Task: estimate the HSE06 hybrid DFT result for zinc-blende gallium nitride.
Answer: calculated band gap 3.01 eV
Experimentally, it has a band gap of 3.3 eV (cubic).